Simulation summary

Pt2 Sn3 (P63/mmc), Sc atom occupying a Sn lattice site (10-fold site), 4.17% Sc-doped / TM / DOS within ~0.4 eV of E_F 0.327 states/eV per atom
Al1 Co2 Ni1 (R3m), Zn atom occupying an Al lattice site (next to 6 Al and 6 Co), 12.5% Zn-doped / DFT-PBEsol / DOS within ~0.4 eV of E_F 1.029 states/eV per atom / spin polarization near the Fermi level -45.06 % / total magnetization of the cell 25.16 Bohr magnetons / largest local spin magnetic moment μ_spin 1.711 Bohr magnetons
Rh1 Ti2 (I4/mmm), Nb atom occupying a Ti lattice site, 5.56% Nb-doped / DFT-r2SCAN / DOS within ~0.4 eV of E_F 0.555 states/eV per atom
Bi5 Hf1 La3 (P63/mcm) / HISS / DOS within ~0.4 eV of E_F 0.238 states/eV per atom